Simulation summary

Task: estimate the DFT-LDA result for the (010) surface of Cu3In2AlO6 in C2/m (9.6 Å film) (remark: doubtful: it includes the strain energy of another functional's geometry).
Answer: surface formation energy 1.2 J m⁻²

Q: What does r2SCAN meta-GGA give for the (110) surface of Heusler Ni2MnSn in Fm-3m (8.4 Å film) (remark: doubtful: it includes the strain energy of another functional's geometry)?
A: The surface formation energy is 1.3 J m⁻².

Q: What does DFT (PBE) give for TiAl4 (001) in Immm, orthorhombic (14.0 Å thick)?
A: The surface formation energy is 1.3 J m⁻².

Task: estimate the DFT (PBE) result for IrCoSi4 (11-20) in R-3m, rhombohedral (7.7 Å thick) (remark: doubtful: it includes the strain energy of another functional's geometry).
Answer: surface formation energy 1.4 J m⁻²